Relaxed structures from a DFT study of the aqueous equilibrium [Ce(C2H6O7P2)(OH)(H2O)5]⁺ ⇌ [Ce(C2H5O7P2)(OH)(H2O)4] + H2O + H⁺; ligand, in any protonation state: 1-hydroxyethane-1,1-diphosphonate

They can include metastable forms and fragments. Learned potentials proposed many of the starting structures.

A dissolved species with 12 outer waters (2 C, 1 Ce, 43 H, 26 O and 2 P atoms, charge +1, singlet), relaxed in B3LYP-D4 in a continuum of water:
74
pbc="F F F"
Ce 0.011 -0.084 -0.373
O -1.324 0.865 1.183
P -1.195 2.085 2.113
O -0.979 3.381 1.386
O -2.493 2.143 3.003
C 0.199 1.758 3.264
C 0.357 2.897 4.276
O -0.116 0.531 3.954
P 1.781 1.475 2.298
O 1.339 1.163 0.826
O 2.656 2.696 2.33
O 2.351 0.194 2.905
H 1.207 2.691 4.943
H -0.554 2.982 4.886
H 0.535 3.855 3.771
O 0.846 -1.568 1.408
O 0.611 0.394 -2.8
O 0.247 -2.364 -1.53
O -0.454 2.264 -1.096
O -1.83 -1.739 0.519
O 2.427 -0.57 -0.978
O -2.076 0.009 -1.83
H -3.131 1.337 2.919
H 0.722 0.03 4.017
H 1.347 -2.35 1.06
H 1.449 -1.084 2.022
H 1.571 0.52 -2.857
H 0.403 -0.366 -3.406
H -0.519 -2.975 -1.405
H 0.319 -2.263 -2.511
H 0.385 2.66 -1.463
H -0.666 2.804 -0.3
H -1.735 -1.764 1.504
H -2.703 -1.307 0.381
H 2.535 -1.368 -1.518
H 3.058 -0.673 -0.213
H -1.996 0.769 -2.428
H -2.285 -0.781 -2.403
O 1.822 3.365 -2.008
H 2.192 2.845 -2.736
H 2.518 3.351 -1.301
O -2.043 -3.815 -1.159
H -2.108 -4.734 -0.86
H -2.112 -3.238 -0.36
O -4.027 0.107 2.758
H -4.142 0.011 1.787
H -3.374 -0.592 2.996
O 1.986 -3.692 0.159
H 1.518 -3.328 -0.625
H 2.929 -3.569 -0.029
O 0.957 -2.757 -6.536
H 1.66 -3.418 -6.437
H 1.358 -2.054 -7.072
O 4.152 -0.789 1.082
H 4.361 -1.713 1.285
H 3.588 -0.479 1.833
O 3.718 3.428 -0.048
H 3.34 3.148 0.827
H 4.436 2.801 -0.221
O -0.026 -1.816 -4.161
H 0.325 -2.165 -5.015
H -0.99 -1.999 -4.125
O -4.155 -0.271 -0.012
H -4.892 -0.727 -0.444
H -3.577 0.052 -0.738
O -2.619 -2.186 -3.284
H -2.563 -2.903 -2.61
H -3.497 -2.256 -3.69
O -1.862 -1.509 3.24
H -1.228 -0.797 3.496
H -1.751 -2.218 3.892
O 0.926 5.318 0.963
H 0.601 5.752 0.161
H 0.275 4.6 1.134

A dissolved species (2 C, 1 Ce, 14 H, 12 O and 2 P atoms, singlet), relaxed in B3LYP-D4 in a continuum of water:
31
pbc="F F F"
Ce 0.339 2.126 -0.183
O 1.211 0.015 0.478
P 0.787 -1.382 0.046
O 1.68 -2.465 0.811
O 0.881 -1.668 -1.428
C -0.97 -1.636 0.583
C -1.349 -3.118 0.589
O -1.189 -1.046 1.874
P -2.054 -0.673 -0.579
O -1.487 0.745 -0.619
O -3.495 -0.799 -0.233
O -1.792 -1.379 -1.993
H -0.778 -3.642 1.37
H -2.422 -3.233 0.798
H -1.125 -3.589 -0.378
O 0.952 3.736 1.072
O -0.829 1.665 2.014
O 2.811 2.376 -0.768
O -0.514 3.528 -1.53
O 0.85 0.938 -2.442
H 3.248 1.551 -1.037
H -0.955 0.687 2.078
H -1.038 3.235 -2.293
H 0.963 -0.022 -2.251
H 1.336 3.591 1.952
H -0.779 -1.596 2.562
H -0.826 -1.538 -2.131
H 1.837 -2.282 1.754
H 1.674 1.221 -2.868
H -0.313 1.924 2.794
H 3.347 2.729 -0.04

A dissolved species (2 C, 1 Ce, 12 H, 11 O and 2 P atoms, singlet), relaxed in B3LYP-D4 in a continuum of water:
28
pbc="F F F"
Ce 1.717 0.181 0.583
O 0.705 -1.723 -0.287
P 0.222 -1.129 -1.645
O 0.325 -2.008 -2.844
O 1.021 0.207 -1.68
C -1.536 -0.596 -1.339
C -2.544 -1.688 -1.678
O -1.817 0.547 -2.165
P -1.7 -0.064 0.428
O -0.488 0.851 0.701
O -3.026 0.834 0.47
O -1.867 -1.18 1.407
H -3.568 -1.351 -1.456
H -2.477 -1.933 -2.748
H -2.343 -2.598 -1.097
O 2.267 2.481 -0.239
O 3.688 -0.506 0.451
O 0.766 -1.221 2.46
O 2.139 1.506 2.673
H -1.048 1.142 -2.146
H -3.046 1.55 -0.189
H 2.01 3.214 0.344
H 1.893 2.694 -1.11
H 3.937 -1.208 -0.176
H -0.194 -1.339 2.257
H 0.801 -0.789 3.329
H 1.357 1.917 3.079
H 2.806 2.21 2.616

A dissolved species (2 C, 1 Ce, 16 H, 13 O and 2 P atoms, singlet), relaxed in B3LYP-D4 in a continuum of water:
34
pbc="F F F"
Ce 0.547 1.474 1.193
O 0.234 1.099 -1.111
P -0.421 0.22 -2.168
O -1.534 0.803 -2.965
O 0.728 -0.238 -3.204
C -0.916 -1.378 -1.356
C -1.755 -2.236 -2.303
O 0.28 -2.074 -0.951
P -1.823 -1.021 0.21
O -0.817 -0.45 1.2
O -2.322 -2.444 0.751
O -3.026 -0.18 -0.07
H -1.97 -3.208 -1.836
H -1.206 -2.41 -3.241
H -2.704 -1.74 -2.544
O -0.085 2.238 3.084
O -1.902 2.248 0.676
O 1.533 -0.145 3.079
O 0.831 3.474 0.49
O 3.015 1.981 1.712
O 2.085 -0.559 0.452
H 3.449 2.541 1.05
H 0.95 3.645 -0.457
H -0.163 1.664 3.862
H 1.497 -1.144 -0.085
H 1.952 -0.776 2.467
H 0.669 -2.517 -1.724
H -1.883 2.866 -0.071
H 3.599 1.214 1.827
H -2.441 1.482 0.365
H -1.613 -3.028 1.071
H 2.806 -0.293 -0.139
H 1.577 -0.464 -2.785
H 0.83 -0.645 3.522

A dissolved species (2 C, 1 Ce, 16 H, 13 O and 2 P atoms, singlet), relaxed in B3LYP-D4 in a continuum of water:
34
pbc="F F F"
Ce 0.657 1.447 1.123
O 0.528 0.893 -1.201
P -0.605 0.311 -2.033
O -1.859 1.124 -2.109
O -0.075 0.08 -3.53
C -0.972 -1.377 -1.367
C -1.832 -2.197 -2.329
O 0.271 -2.051 -1.089
P -1.816 -1.194 0.277
O -1.02 -0.179 1.087
O -1.631 -2.635 0.968
O -3.274 -0.957 0.112
H -2.115 -3.154 -1.868
H -1.262 -2.404 -3.247
H -2.745 -1.652 -2.601
O 0.001 2.547 2.826
O -1.539 2.563 0.243
O 1.074 -0.168 3.222
O 1.472 3.233 0.269
O 3.052 1.611 2.067
O 1.933 -0.811 0.692
H 3.707 1.923 1.422
H 1.606 3.288 -0.69
H -0.476 2.116 3.553
H 1.409 -1.283 -0.001
H 1.42 -0.924 2.715
H 0.672 -2.357 -1.919
H -1.386 3.502 0.059
H 3.423 0.796 2.443
H -1.775 2.158 -0.627
H -0.717 -2.841 1.228
H 2.812 -0.667 0.31
H 0.832 -0.265 -3.597
H 0.231 -0.474 3.592

A dissolved species (2 C, 1 Ce, 14 H, 12 O and 2 P atoms, singlet), relaxed in B3LYP-D4 in a continuum of water:
31
pbc="F F F"
Ce -0.775 -0.817 -0.888
O 0.663 -1.768 0.733
P 1.901 -0.941 1.119
O 3.129 -1.252 0.325
O 2.203 -1.089 2.68
C 1.276 0.781 0.84
C 2.351 1.855 0.961
O 0.735 0.704 -0.466
P -0.17 1.036 1.981
O -0.422 2.621 2.104
O 0.161 0.545 3.361
O -1.335 0.4 1.238
H 3.191 1.626 0.289
H 2.731 1.91 1.992
H 1.937 2.837 0.688
O -2.923 0.507 -1.184
O -0.516 0.401 -3.107
O -1.673 -2.286 -2.132
O 1.338 -1.838 -2.034
O -2.342 -2.091 0.698
H 1.499 -0.611 3.199
H -0.793 3.028 1.302
H -2.996 1.024 -2.003
H -3.005 1.149 -0.459
H -0.3 1.344 -3.023
H -1.276 0.361 -3.71
H -2.566 -2.633 -1.974
H 2.115 -1.705 -1.454
H 1.55 -1.374 -2.86
H -3.233 -2.279 0.363
H -2.458 -1.448 1.42

A dissolved species (2 C, 1 Ce, 12 H, 11 O and 2 P atoms, singlet), relaxed in B3LYP-D4 in a continuum of water:
28
pbc="F F F"
Ce 0.137 2.037 -0.754
O -1.678 1.209 0.546
P -1.897 -0.176 1.136
O -3.287 -0.661 1.343
O -1.061 -0.104 2.525
C -0.876 -1.352 0.127
C -1.047 -2.796 0.593
O 0.495 -0.916 0.239
P -1.251 -1.14 -1.674
O -0.298 -2.211 -2.408
O -2.66 -1.51 -1.972
O -0.765 0.254 -2.05
H -2.077 -3.141 0.427
H -0.359 -3.453 0.042
H -0.822 -2.878 1.668
O 2.184 3.576 -0.597
O 0.924 1.985 1.722
O -0.677 3.464 -1.578
O 2.168 0.575 -1.452
H -1.196 -0.857 3.126
H 0.774 -0.962 1.169
H 0.645 -1.97 -2.414
H 2.325 4.176 -1.347
H 3.048 3.169 -0.424
H 1.87 1.814 1.856
H 0.456 1.278 2.207
H 3.014 0.84 -1.058
H 1.914 -0.253 -0.999

A dissolved species (2 C, 1 Ce, 14 H, 12 O and 2 P atoms, singlet), relaxed in B3LYP-D4 in a continuum of water:
31
pbc="F F F"
Ce -1.022 -0.86 -0.03
O -1.195 1.555 0.654
P 0.092 2.373 0.592
O 0.397 3.329 1.693
O 0.073 3.23 -0.781
C 1.397 1.087 0.31
C 2.709 1.661 -0.215
O 0.792 0.196 -0.616
P 1.62 0.033 1.82
O 2.655 -1.105 1.354
O 2.173 0.735 3.009
O 0.248 -0.656 1.936
H 3.436 0.854 -0.387
H 3.136 2.37 0.51
H 2.539 2.19 -1.164
O 0.935 -2.712 -0.116
O -2.719 0.455 -1.391
O -2.14 -2.658 0.129
O -2.804 -0.337 1.741
O -0.782 -1.578 -2.464
H -0.251 2.728 -1.549
H 2.208 -1.78 0.785
H 0.689 -3.554 0.301
H 1.17 -2.937 -1.031
H -2.578 0.434 -2.351
H -2.542 1.371 -1.112
H -3.014 -2.704 0.549
H -3.725 -0.512 1.489
H -2.724 0.631 1.808
H -0.833 -2.537 -2.607
H 0.059 -1.303 -2.865

A dissolved species (2 C, 1 Ce, 14 H, 12 O and 2 P atoms, singlet), relaxed in B3LYP-D4 in a continuum of water:
31
pbc="F F F"
Ce -0.001 -0.795 1.201
O 1.088 1.231 0.689
P 0.349 2.154 -0.293
O -0.597 3.121 0.346
O 1.4 2.966 -1.184
C -0.546 0.93 -1.355
C -1.526 1.573 -2.328
O -1.199 0.142 -0.37
P 0.615 -0.272 -2.178
O 1.931 0.595 -2.593
O 0.02 -0.902 -3.391
O 1.058 -1.168 -1.031
H -2.21 2.246 -1.789
H -2.116 0.799 -2.838
H -0.985 2.157 -3.088
O -2.29 -1.75 1.739
O 0.516 -0.966 3.256
O -0.018 -3.333 0.96
O -1.387 1.117 2.35
O 2.477 -1.537 1.207
H 1.93 2.359 -1.744
H 1.952 0.832 -3.536
H -2.911 -1.06 2.025
H -2.301 -2.417 2.445
H 1.22 -1.566 3.552
H -0.728 -3.677 0.393
H 0.805 -3.681 0.579
H -1.271 1.931 1.813
H -1.028 1.335 3.224
H 3.083 -0.945 1.68
H 2.672 -1.422 0.26

A dissolved species (2 C, 1 Ce, 16 H, 13 O and 2 P atoms, singlet), relaxed in B3LYP-D4 in a continuum of water:
34
pbc="F F F"
Ce -1.103 -0.931 1.074
O 1.08 -0.012 1.124
P 2.132 0.622 0.234
O 2.751 -0.663 -0.528
O 3.189 1.463 0.865
C 1.265 1.654 -1.048
C 1.006 0.882 -2.341
O 2.066 2.801 -1.358
P -0.328 2.247 -0.317
O -1.283 1.065 -0.223
O -0.08 3 0.957
O -0.968 3.193 -1.447
H 0.414 -0.022 -2.147
H 0.46 1.514 -3.055
H 1.963 0.584 -2.793
O -3.182 -0.744 1.487
O 0.485 -2.433 -0.407
O -2.038 -3.365 0.887
O -1.111 1.102 2.723
O -0.503 -1.873 2.886
O -2.042 -1.368 -1.366
H -1.333 -1.877 -1.793
H -0.721 1.868 2.236
H -3.644 -1.314 2.122
H -2.535 -3.498 0.064
H 0.31 -1.606 3.346
H 0.689 -3.296 -0.015
H 2.591 3.03 -0.571
H -0.544 4.065 -1.524
H 1.35 -1.997 -0.541
H 3.496 -0.486 -1.128
H -1.97 -0.475 -1.744
H -1.36 -4.059 0.886
H -0.5 0.93 3.455

A dissolved species (2 C, 1 Ce, 10 H, 10 O and 2 P atoms, singlet), relaxed in B3LYP-D4 in a continuum of water:
25
pbc="F F F"
Ce -0.123 2.167 0.526
O 0.542 1.479 -1.575
P 0.785 0.045 -2.066
O 2.13 -0.314 -2.577
O -0.288 -0.267 -3.215
C 0.287 -1.006 -0.624
C -0.019 -2.449 -1
O -0.884 -0.309 -0.13
P 1.543 -0.857 0.73
O 1.599 0.647 1.007
O 2.8 -1.6 0.47
O 0.745 -1.411 2.023
H -0.841 -2.486 -1.728
H 0.869 -2.922 -1.443
H -0.311 -3.023 -0.107
O -2.17 2.487 0.185
O -0.806 1.053 2.678
O 0.715 4.061 0.881
H -1.18 0.086 -3.051
H -1.281 -0.803 0.61
H 0.72 -2.38 2.114
H -2.787 1.813 -0.147
H -0.456 0.142 2.722
H -1.766 0.975 2.806
H 0.178 4.871 0.912
